## a Si dangling bond (backed by three C) near the interface of SiO2 on 4H-SiC(11-20), 0.8 Å into the 4H-SiC from interface 1
DFT (r2SCAN) results
remark: one site in one model; the same calculation in HSE06 failed its lab check
position of the +1/0 charge transition level relative to the valence-band maximum of 4H-SiC: 1.11 eV
position of the 0/-1 charge transition level relative to the valence-band maximum of 4H-SiC: 2.42 eV